HSEsol run on Ti4AlCNO [Imm2] (remark: doubtful: it includes the strain energy of another functional's geometry) finished: ΔE_mix vs. P-6m2 Ti4AlC2O and P-6m2 Ti4AlN2O = -31.71 meV per atom
HSEsol run on Ti8Al2CN3O2 [Cm] (remark: doubtful: it includes the strain energy of another functional's geometry) finished: ΔE_mix vs. P-6m2 Ti4AlC2O and P-6m2 Ti4AlN2O = -15.40 meV per atom